DFT results

At the r2SCAN+rVV10 level, a 5-atom Mo cluster on α-cristobalite SiO2(101) with 4.9 NH2 per nm² (remark: the surface is metastable, as it has a lower form; this method missed its lab check; reactions weren't searched for, so a lower one may exist) shows an energy of the surface-bond-breaking configuration relative to the lowest-energy intact configuration of -0.38 eV.